[rev-vdW-DF2] the reaction Ru(dmpd)2(g) + 9 H2(g) → Ru(s) + 4 C2H4(g) + 6 CH4(g), dmpd: 2,4-dimethylpentadienyl (remark: this method missed its lab check, putting depositions too far uphill): ΔE_rxn (electronic) = -4.62 eV, reaction free energy at 200 °C with each gas at 1 bar = -4.70 eV, reaction free energy at 300 °C with each gas at 1 bar = -4.94 eV, reaction free energy at 400 °C with each gas at 1 bar = -5.14 eV
[rev-vdW-DF2] reaction MoO2(acac)2(g) + 6 SiH(CH3)3(g) → Mo(s) + 6 Si(CH3)3(OH)(g) + 5/2 CHCCCH(g) + 9/2 H2(g), acac: acetylacetonate (remark: this method missed its lab check, putting depositions too far uphill): ΔE_rxn (electronic) = 6.82 eV, reaction free energy at 200 °C with each gas at 1 bar = 1.51 eV, reaction free energy at 300 °C with each gas at 1 bar = 0.56 eV, reaction free energy at 400 °C with each gas at 1 bar = -0.42 eV
[r2SCAN+rVV10//rev-vdW-DF2] reaction RhCp(CO)2(g) + 5/2 O3(g) → Rh(s) + 3/4 CpH(g) + CO2(g) + 9/4 CO(g) + 5/2 O2(g) + 1/4 H2O(g) (remark: this method missed its lab check, putting depositions too far uphill): ΔE_rxn (electronic) = -7.86 eV, reaction free energy at 200 °C with each gas at 1 bar = -10.16 eV, reaction free energy at 300 °C with each gas at 1 bar = -10.62 eV, reaction free energy at 400 °C with each gas at 1 bar = -11.07 eV
[RPBE//rev-vdW-DF2] the reaction IrH(PF3)4(g) + 5/2 (CH3)2NNH2(g) → Ir(s) + 2 HN(CH3)2(g) + 4 PF3(g) + HCN(g) + 2 NH3(g) (remark: this method missed its lab check, putting depositions too far uphill): ΔE_rxn (electronic) = -0.47 eV, reaction free energy at 200 °C with each gas at 1 bar = -5.04 eV, reaction free energy at 300 °C with each gas at 1 bar = -5.92 eV, reaction free energy at 400 °C with each gas at 1 bar = -6.78 eV